Calculated properties

According to PBEsol, a rutile TiO2/SnO2 (100) superlattice (alternating layers 3 and 1 cation planes thick, mechanically free) (remark: not checked against measurements) has an excess energy over the rutile end members, 0.75 TiO2 + 0.25 SnO2 of 49.1 meV per formula unit.

According to HSE06 on r²SCAN+rVV10 geometries, a rutile TiO2 supercell (8 formula units) with 2 Sn substituting for Ti (disorder modeled by one quasirandom supercell at zero stress) (remark: not checked against measurements) has an excess energy over the rutile end members, 0.75 TiO2 + 0.25 SnO2 of 69.7 meV per formula unit.